{"compound": "Cp adlayer on Al-terminated Al3Ti(110)", "system": "slab area 1.87 × 10⁻¹⁴ cm² per cell", "method": "RPBE//rev-vdW-DF2", "remark": "not checked against measurements", "average formation energy per adsorbate at a coverage of 0.5 nm⁻², relative to gas-phase CH4 and H2 [eV]": 6.44, "average formation energy per adsorbate at a coverage of 1.1 nm⁻², relative to gas-phase CH4 and H2 [eV]": 6.45, "average formation energy per adsorbate at a coverage of 1.6 nm⁻², relative to gas-phase CH4 and H2 [eV]": 6.48, "average formation energy per adsorbate at a coverage of 2.1 nm⁻², relative to gas-phase CH4 and H2 [eV]": 6.50, "average formation energy per adsorbate at a coverage of 2.7 nm⁻², relative to gas-phase CH4 and H2 [eV]": 6.70, "average formation energy per adsorbate at a coverage of 3.2 nm⁻², relative to gas-phase CH4 and H2 [eV]": 6.81}